First-principles data

[r2SCAN meta-GGA] amorphous InGaZnO4, O atom (bonded to 1 In, 2 Ga and 1 Zn; 2.91 Å from the defect) at interstitial H (charge -1; as H on metal; nearest metals In at 1.8 Å, Zn at 2.0 Å, In at 2.2 Å, In at 2.7 Å and Zn at 2.8 Å) (remark: not checked against measurements; a learned potential made the glass; usually not the lowest form at this charge; without the cell's charged background, about 0.2 eV higher per unit of positive charge; with the core hole its sign may differ): initial-state O 1s core-level binding energy shift relative to the O average in the defect-free film = -0.11 eV, ΔE_B(O 1s, initial state) with respect to the same site in the defect-free cell = -0.04 eV
[r2SCAN on r2SCAN+rVV10 geometries] Ru(0001) surface with a 1/4 ML p(2×2) oxygen adlayer in hcp hollow sites, surface O atom (bonded to Ru, and to C of the adsorbate; 0.9 Å above the adsorbate-free surface's top heavy atom) beside intact adsorbed thiophene, adsorbed at an areal density of 0.99/nm² (remark: partly dissociated, with a bond stretched by over 18%; a bond of the surface opens): ground-state QTAIM charge of O = -1.12 e, Bader charge on O in the core-hole state, including the charge of the hole = -0.72 e
[r2SCAN+rVV10] rutile TiO2 with 1 Sc for Ti and 1 P for Ti in 8 formula units, lowest arrangement found, stress-free, space group Cm (remark: not checked against measurements): mean Ti–X distance (X = bonded atom) = 1.940 angstrom, minimum Ti bond distance d_min = 1.829 angstrom, effective coordination number of Ti = 5.6, largest deviation of Ti from its ideal lattice site = 0.15 angstrom, mean P–X distance (X = bonded atom) = 1.659 angstrom, minimum P bond distance d_min = 1.578 angstrom
[PBEsol ΔSCF on r2SCAN+rVV10 geometries] non-crystalline SiO₂ carrying 4.1 OH per nm² of surface, C atom (in a molecule with no bond to the surface; bonded to 3 H and C) of intact adsorbed RuCpEt(CO)2, adsorbed at an areal density of 0.69/nm² (remark: not checked against measurements; one small patch, and a learned potential made the glass; the surface is metastable, as it has a lower form): core-level C 1s binding-energy shift (relative to C bonded to 3 H and C in gaseous RuCpEt(CO)2) = -0.45 eV
[r2SCAN+rVV10] non-crystalline Al₂O₃ with 7.2 surface OH groups per square nanometer, reaction O-H* + MoO2Cl2 → O-MoO2Cl* + HCl at a full inhibitor layer of methanesulfonic acid (bound by MeSO3H + OH* → CH3SO3* + H2O; 3.6 per nm²), lateral cell area: 1.11 nm² (remark: one patch of a glass that a learned potential made; the slab has a lower form): transition-state H–Cl distance (reacting atoms) = 1.48 angstrom, transition-state Mo–O distance (reacting atoms) = 2.19 angstrom, transition-state O–H distance (reacting atoms) = 1.38 angstrom, transition-state Mo–Cl distance (reacting atoms) = 2.63 angstrom
[PBE0-D3(BJ)//ωB97X-D3(BJ)] the gas-phase dissociation SiBr2I2 → SiBr2I + I (remark: not checked against measurements): bond dissociation energy D_0 = 2.87 eV
[transition-state theory on ωB97M-V//r2SCAN+rVV10] non-crystalline HfO₂ with 6.7 surface OH groups per square nanometer, isopropanol adsorbed, lateral cell area: 1.19 nm² (remark: not checked against measurements; one patch of a glass that a learned potential made): k_B T² d ln k_des/dT for molecular desorption at 250 °C = 1.20 eV, log10 of the first-order rate constant for molecular desorption in s⁻¹ at 150 °C = 3.0, log10 of the first-order rate constant for molecular desorption in s⁻¹ at 250 °C = 5.7, log10 of the first-order rate constant for molecular desorption in s⁻¹ at 350 °C = 7.6, log10 of the first-order rate constant for molecular desorption in s⁻¹ at 450 °C = 8.9
[B3LYP-D4/C-PCM] the first intermediate in the aqueous cleavage of the Si-N bond of Si(NH2)2F-NHSiH3 (a cluster model of silicon nitride) by OH⁻, 4 further explicit waters, etchant at 1 mol/L, associative path; at this point: adduct: internuclear distance of the scissile Si–N bond to the leaving group = 1.746 angstrom, Si–O bond distance (new bond) = 1.800 angstrom, angle between the newly formed bond and the leaving-group bond = 90 degrees
[rev-vdW-DF2//r2SCAN+rVV10] (111) surface of silicon with one H atop every top-layer Si atom, etch step (*Si)GeCl3 + HF(g) → *SiH + GeCl3F(g) (HF breaking the last Ge-Si back bond), lateral cell area of 1.15 nm² (remark: r2SCAN+rVV10 missed its lab check on barriers): reaction barrier with respect to the adsorbed reactant = 2.23 eV, transition-state energy relative to the separated reactants = 1.99 eV, reverse activation energy from the adsorbed products = 1.83 eV